Computed values

PbPt2O4 (P-1), r2SCAN structure, axes a < b < c / PBEsol / product of bulk resistivity and electron mean free path ρ0λ (constant λ, conductivity averaged over directions): 27.5 ×10⁻¹⁶ Ω m²
gaseous ReCl4, name: rhenium tetrachloride / PBE0-D3(BJ)//ωB97X-D3(BJ) (remark: not checked against measurements) / vertical IE: 8.74 eV / adiabatic ionization energy (AIE): 8.16 eV / vertical first electron affinity: 2.52 eV / AEA: 3.45 eV / anion VDE: 4.28 eV
bare Mo(110), MoCl5 adsorbed on a full inhibitor layer of trimethoxy(phenyl)silane (bound by SiPh(OMe)3 → SiC9H13O3* + ½ H2; 1.3 per nm²), less one molecule per cell,, 1.54 nm² cell / transition-state theory on optB88-vdW//r2SCAN+rVV10 (remark: not checked against measurements; a better pose may have been missed; the adsorbed precursor is ionized, so this holds only at about one per cell; with estimated vibrations) / Arrhenius E_des for intact molecular desorption at 400 °C: 1.06 eV / lg(k_des/s⁻¹), molecular desorption, T = 250 °C: 6.6 / lg(k_des/s⁻¹), molecular desorption, T = 400 °C: 8.9 / lg(k_des/s⁻¹), molecular desorption, T = 550 °C: 10.4
low-density non-crystalline InGaZnO4 (mass density 4.75 g/cm³), O atom (bonded to 2 In and 2 Zn; 3.85 Å from the defect) at interstitial H (charge -1; as H on metal; nearest metals Ga at 1.6 Å, In at 2.9 Å, Zn at 2.9 Å, In at 3.1 Å and Zn at 3.1 Å) / LAK on r2SCAN geometries (remark: such values missed their lab check; a learned potential made the glass; the structure isn't a minimum in HSE06; usually not the lowest form at this charge; includes a lasting rearrangement of the glass) / ¹⁷O quadrupolar coupling constant C_Q: -2.88 MHz
gaseous RuCl(CO)⁺, triplet, cation of: carbonylchlororuthenium / ωB97X-D3(BJ) / zero-point vibrational energy: 0.258 eV
hydroxylated β-Ga2O3(010) surface (5.8 terminal OH nm⁻², 5.8 bridging OH nm⁻²) after substitution of F for 11.6 OH nm⁻², 1.37 nm² slab cell / r2SCAN+rVV10 (remark: a rebuilt layer, which a real surface needn't reach) / N_broken (back bonds, per cell): 4
amorphous Na2Si2O5, reaction Si-O + H2O → Si-OH + H-O of one molecule with one Si-O bond, at one 1.57 Å bond picked for a low transition state, with the attacked Si bonded to 4 O, and the leaving O to 1 Si and 3 Na at angles of 92°, 100° and 147° to the bond / r2SCAN+rVV10 (remark: a learned potential made the glass; other bonds change too; the attacked bond doesn't fully break) / change in zero-point energy from the isolated gas molecule and empty glass to the transition state: 0.01 eV / ZPE-corrected minus uncorrected reaction energy (both measured from the free gas and the empty glass): 0.14 eV
nickel disilicide (Fm-3m, No. 225), slip on (001) with slip vector [100], glide-plane interlayer distance 1.39 Å, stretched 3% perpendicular to the slip plane, enthalpy at that constant normal stress / LDA on r2SCAN geometries (remark: not checked against measurements) / γus (normal relaxation only): 1521 mJ/m²
amorphous indium gallium zinc oxide with an atomic ratio of In:Ga:Zn = 2:1:1, O atom (bonded to 4 In; 3.26 Å from the defect) at an O vacancy holding two H (charge +2; as one H on metal and a hydroxyl; the missing O was bonded to 1 In, 1 Ga and 1 Zn; nearest metals Ga at 1.8 Å, Zn at 2.1 Å, In at 2.1 Å, Ga at 3.0 Å and Zn at 3.6 Å) / r2SCAN (remark: such values missed their lab check; a learned potential made the glass; includes a lasting rearrangement of the glass) / ¹⁷O quadrupolar coupling constant C_Q: -1.34 MHz / quadrupolar asymmetry parameter ηQ: 0.85
amorphous indium gallium zinc oxide with an atomic ratio of In:Ga:Zn = 4:1:1, O atom (bonded to 3 In and 1 Zn at 1.94 to 2.28 Å), quenched sample no. 3, free of defects / r2SCAN (remark: such values missed their lab check; a learned potential made the glass) / ¹⁷O quadrupolar coupling constant C_Q: 3.60 MHz / quadrupolar asymmetry parameter ηQ: 0.14
Ag_5 on Si(111) terminated with 1 ML CH3, counted as one CH3 per top Si atom, lowest-energy structure found, unreacted with the surface / r2SCAN+rVV10 (remark: this method missed its lab check; the program warned about an electronic state) / island binding energy per atom with respect to well-separated adatoms (> 0 if bound): 1.30 eV / binding energy of one atom to the rest of the adsorbed cluster, relative to an isolated adatom (positive if bound): 1.72 eV / excess energy per atom relative to the bulk metal: 1.62 eV / E_bind per atom, free-atom reference (positive = stable): 1.56 eV / energy cost of dividing into two surface-bound clusters with 3 and 2 atoms: 2.00 eV
a-SiO2 surface with OH coverage of 4.1 nm⁻², etch step (*O)2Si(OH)2 + H2O(g) → (*O)Si(OH)3 + *OH (H2O breaking the Si-O back bond; once the site has reacted with 1 H2O), Si site, reactant r(Si-O) = 1.61, 1.63, 1.63, 1.63 Å, rupture of the 1.63 Å bond, A_cell = 1.45 nm² / rev-vdW-DF2//r2SCAN+rVV10 (remark: r2SCAN+rVV10 missed its lab check on barriers; one patch of a glass that a learned potential made; one site of one small amorphous model; the surface is metastable, as it has a lower form) / E(TS) − E(adsorbed reactants): 1.56 eV / transition-state energy relative to the separated reactants: 0.83 eV / energy barrier for the reverse reaction: 1.05 eV
CHCHCHCHC* dissociation to CHCCHCHC* + H* at the (110) surface of tungsten / RPBE//rev-vdW-DF2 (remark: not checked against measurements) / surface reaction energy ΔE, each adsorbate in its own cell: -0.81 eV
HfSb2 (Pnnm), r2SCAN structure, axes c < a < b / HSE06 + Boltzmann transport with a constant relaxation time (remark: the same calculation in r2SCAN missed its lab check on Hall coefficients for a constant mean free path; the mean Hall coefficient's sign depends on the scattering that is assumed; so anisotropic that a polycrystal's value can lie far from the mean) / low-field ordinary Hall constant at 295 K for a field applied along the a direction (positive if hole-like): -7.12 ×10⁻¹⁰ m³/C / ordinary RH (B ∥ b, B → 0, 295 K): -8.92 ×10⁻¹⁰ m³/C / low-field ordinary Hall coefficient RH at 295 K for B ∥ c: -42.6 ×10⁻¹⁰ m³/C / directional mean of the ordinary Hall coefficient for ωcτ ≪ 1 at 295 K (RH < 0 for electrons): -19.6 ×10⁻¹⁰ m³/C
amorphous indium gallium zinc oxide with an atomic ratio of In:Ga:Zn = 5:1:6, hydroxyl's O at interstitial H (charge +1) / r2SCAN with a full core hole (remark: such values missed their lab check; a learned potential made the glass; some sites include a lasting rearrangement of the glass) / mean O K-edge centroid energy for 16 sites (528–548 eV window, 1 eV broadening, calibrated against the experimental ZnO peak): 539.23 eV / center of gravity of the O K-edge absorption spectrum between 528 and 548 eV (broadened by 1 eV, calibrated against the measured peak of ZnO, lowest of 16 sites): 538.77 eV / highest of 16 site-resolved oxygen K-edge absorption centroids (taken from 528 to 548 eV, spectra broadened by 1 eV and calibrated to the experimental ZnO peak): 539.49 eV / 1-sigma spread of the intensity-weighted mean energy of the O K-edge absorption over 16 sites: 0.21 eV / mean O K-edge absorption centroid energy of the 8 O atoms bonded to 2 In and 1 Zn (window 528–548 eV, broadening 1 eV, energy scale calibrated to the measured peak of ZnO): 539.16 eV / mean O K-edge absorption centroid energy of the 5 O atoms bonded to 1 In and 2 Zn (window 528–548 eV, broadening 1 eV, energy scale calibrated to the measured peak of ZnO): 539.33 eV
the gas-phase dissociative ionization e⁻ + AlH(SH) → Al(SH)⁺ + H + 2 e⁻ / r2SCAN-D4//ωB97X-D3(BJ) (remark: not checked against measurements) / thermodynamic threshold energy at 0 K: 10.35 eV
silicon (space group Fd-3m) substitutionally doped with gallium to 7.7×10²⁰ atoms/cm³ (1.56 atomic percent), periodic neutral impurities, r2SCAN lattice of the undoped host, spin-orbit coupling neglected / HSE06 on r2SCAN geometries (remark: not checked against measurements) / VBM position above EF: 0.247 eV / distance of the Fermi level below the bottom of the conduction band: 1.291 eV
NH2/NH-terminated β-Si3N4(0001) (6.0 NH2 nm⁻², 6.0 NH nm⁻²), reaction N-H* + SiMe3(NMe2) → N-SiMe2(NMe2)* + CH4 (first ligand exchange), in-plane supercell area 1.50 nm² / transition-state theory on rev-vdW-DF2//r2SCAN+rVV10 (remark: r2SCAN+rVV10 missed its lab check on barriers) / log k (base 10, s⁻¹) referenced to the adsorbed state, T = 100 °C: -21.5 / log k (base 10, s⁻¹) referenced to the adsorbed state, T = 200 °C: -14.7 / log k (base 10, s⁻¹) referenced to the adsorbed state, T = 300 °C: -10.3 / log k (base 10, s⁻¹) referenced to the adsorbed state, T = 400 °C: -7.2
HfO2:Si (polar orthorhombic, Pca2_1) with Si on 6.25% of cation sites and 1.56% of O sites vacant, the vacancies uncompensated, 0 GPa, one Hf30Si2O63 quasirandom supercell, spatially uniform +P to −P switching, tetragonal pathway / r2SCAN+rVV10 (remark: the tetragonal structure is distorted) / average anion displacement relative to the cations: 0.484 Å / average dynamical charge per anion along the switching path: -1.91 e
substitutional S at the Ir site of the Σ5 (310)[001] symmetric tilt grain boundary in CsCl-type IrAl, A = 0.85 nm² per solute / PBEsol (remark: not checked against measurements; the solute relaxes over 1 Å off that site) / E_seg at the most stable segregation site, relative to a substitutional site in bulk IrAl (negative if bound): -1.92 eV
adsorbed SiH2 on Si-terminated C54-TiSi2(111) / rev-vdW-DF2 / Bader charge on the adsorbate (net): -0.10 e / adsorption-induced work function shift Δφ for a surface area of 1.36 nm² per adsorbate: -0.06 eV / top harmonic vibrational frequency of the adsorbed species: 2104 cm⁻¹
(-3 -4 1)//(1 2 -1) asymmetric boundary (88°) in FeB-structured TiSi / r2SCAN (remark: not checked against measurements) / EGB: 1.35 J/m²
one additional N atom incorporated in an amorphous Ta36Si14N50 matrix, in one cell, at the most stable site, with nearby atoms Si 1.76, Ta 2.03, Ta 2.10, Ta 2.25 Å away, without zero-point energy / r2SCAN (remark: not checked against measurements; the glass itself settled at a site, which makes this unsure; a learned potential made the glass) / absorption energy per atom at the most stable site relative to N2 gas: -1.68 eV
gas-phase dissociative ionization e⁻ + ZrCp → Zr⁺ + Cp + 2 e⁻ / r2SCAN-D4//ωB97X-D3(BJ) (remark: not checked against measurements; a ground state's spin is unsure; an atom's spin-orbit lowering may be too small) / thermodynamic threshold energy at 0 K: 10.65 eV
wz-GaN:Ca,Ta with 25% Ca and 12.5% Ta as percentages of all cation sites, fully relaxed, single Ga30Ca12Ta6N48 SQS, single domain / r2SCAN (remark: not checked against measurements; functionals disagree widely) / e33: 0.06 C m⁻²
tetragonal (P42/nmc) Hf0.5Zr0.5O2 with Ca on 9.38% of the cation sites and compensating vacancies on 4.69% of the O sites, stress-free, one quasi-random Zr15Hf14Ca3O61 cell / r2SCAN+rVV10 (remark: not checked against measurements; the tetragonal cell is distorted, and is tetragonal only on average; nearer to cubic than to tetragonal) / shortest edge length of the pseudo-cubic unit cell: 5.106 Å / intermediate edge length of the pseudocubic cell: 5.118 Å / pseudocubic long-axis length: 5.127 Å
the gas-phase dissociation Ru(allyl)(cod) → Ru(allyl) + cod, cod: 1,5-cyclooctadiene / r2SCAN-D4//ωB97X-D3(BJ) (remark: not checked against measurements) / bond dissociation energy at 0 K: 3.38 eV
corundum (aluminum(III) oxide), ruthenium diffusing interstitially, path: the lowest for long-range travel within one plane, charge +1 / HSE06 (remark: not checked against measurements) / migration barrier: 2.84 eV
reactant complex of the gas-phase addition Ta((CH3)3CN)(N(CH3)2)3 + BH3 → TaH(BH2NC(CH3)3)(N(CH3)2)3, singlet spin state / PW6B95-D3(BJ)//ωB97X-D3(BJ) (remark: not checked against measurements) / ΔH(298 K) relative to separated reactants: -195.0 kJ mol⁻¹
wurtzite gallium mononitride, nitrogen–boron defect pair (N_i–B_Ga), charge 0, spin 1/2, about Cs symmetry, nucleus: Ga with 4 N at 1.91 to 2.01 Å, 2.41 Å from the atom with the most spin, mean of 2 alike / PBEsol on HSE06 geometries (remark: the isotropic part lacks core polarization) / gallium-69 contact hyperfine constant: 85.0 MHz / b(⁶⁹Ga) (axial hf term, A∥ = a + 2b): 8.92 MHz
the gas-phase dissociative ionization e⁻ + TeH(SiMe3) → Te(SiMe3)⁺ + H + 2 e⁻ / B2GP-PLYP-D3(BJ)//ωB97X-D3(BJ) (remark: not checked against measurements) / thermodynamic threshold energy at 0 K: 10.53 eV
monoclinic (P21/c) ZrO2 with N on 3.12% of the anion sites and F on 3.12% of the anion sites, relaxed lattice, Zr32O60N2F2 simulation cell / r2SCAN+rVV10 / mean qB(Zr): 2.67 e / mean qB(O): -1.34 e / mean qB(N): -1.69 e / mean qB(F): -0.81 e